Calculated properties

OsNBr (P-6m2) by rVV10 -> E_f 0.86 eV atom⁻¹
Pb2SnTiO6 (lead tin titanium oxide) (Pmm2) by DFT (LDA) -> E_f -2.16 eV atom⁻¹